Q: What does r2SCAN+SOC give for the (101) surface of V8Mo (I4/mmm) (5.6 Å film)?
A: The vacuum work function is 3.8 eV.

Q: What does PBEsol give for a (110) film of ScAuAgGa (about 9 Å thick, with Li for the outermost Ag)?
A: The vacuum work function is 3.0 eV.

Task: estimate the Hartree-Fock result for neutral antisite In on the Ga sublattice (In_Ga) (site 3 of 5) in ordered In0.125Ga0.875Sb (No. 25) (32-atom simulation cell).
Answer: computed maximum bandgap in the neighbourhood of the Fermi energy 5.824 eV and computed E_gap (HOMO-LUMO) 5.824 eV

Task: estimate the r²SCAN result for Ba2Au5Sb3 (P-4m2).
Answer: mass density 9.853 g/cm3, average nearest-neighbour interatomic distance 2.900 angstrom, unit cell dimension a 5.256 angstrom, unit-cell parameter c 9.911 angstrom and average distance d_avg from Sb to the 4 nearest atoms 2.865 angstrom

Task: estimate the HSEsol result for ZrNbPd12Sb2 (zirconium niobium palladium antimonide) (No. 139).
Answer: average volume per atom 15 A^3/atom

Task: estimate the BEEF-vdW result for the (100) surface of Nb2RhCo2 (P4/mbm) (10.1 Å film).
Answer: density of states within about 0.2 eV of the Fermi energy 1.020 states/eV per atom

Q: What does v2-sregTM give for Nd2O2S (No. 164)?
A: The maximum spin magnetic moment on a single atom is 2.760 μ_B.

Task: estimate the HSE06 result for KSn2S4 (potassium tin sulfide) (No. 8).
Answer: mass density 3.180 g/cm3, average nearest-neighbour interatomic distance 2.508 angstrom, unit cell dimension a 6.328 angstrom, unit-cell edge length b 18.41 angstrom, unit-cell parameter c 7.292 angstrom and conventional unit-cell parameter β 95.46 degrees

Task: estimate the PET-OMat-S (machine-learned potential) result for B4Si4Ge4As3P (No. 3).
Answer: average volume per atom 17 A^3/atom

Task: estimate the r²SCAN result for the Fe-Pt-Cu compound FePtCu (No. 44).
Answer: ΔEf -0.2 eV/atom

Q: What does optB86b-vdW give for a neutral vacancy on the Zn sublattice (V_Zn) (next to 2 Au, 8 Ni and 2 Zn) in Ni-Au-Zn compound Ni6AuZn5 (No. 10) (24-atom simulation cell)?
A: The density of states within about 0.4 eV of the Fermi energy is 0.611 states/eV per atom.

Task: estimate the HSE06 result for a substitutional Cl impurity at the O site (Cl_O) in Ra2FeTaO6 (radium iron tantalum oxide) (No. 225) (substitution level 1/24) (remark: not the ground state).
Answer: total spin magnetic moment of the cell 19 μ_B

Task: estimate the r²SCAN result for a substitutional Ga impurity at the Zn site (Ga_Zn) in ordered Hf0.5Zr0.5Zn2 (No. 216) (substitution level 1/16).
Answer: density of states within about 0.4 eV of the Fermi energy 0.891 states/eV per atom

Task: estimate the HSE06 result for a neutral vacancy on the S sublattice (V_S) (next to 3 Hg and 1 Mg) in MgHg3Zn2S6 (magnesium mercury zinc sulfide) (No. 8) (36-atom simulation cell).
Answer: computed maximum bandgap in the neighbourhood of the Fermi energy 2.292 eV and computed E_gap (HOMO-LUMO) 2.292 eV

Q: What does LDA give for the (110) surface of Y2CuGa (Fm-3m) (12.3 Å film)?
A: The vacuum work function is 3.7 eV.

Q: What does HISS give for the (010) surface of orthorhombic-I ZrO2 (Pbca) (15.1 Å film)?
A: The E_vac − E_VBM is 8.8 eV.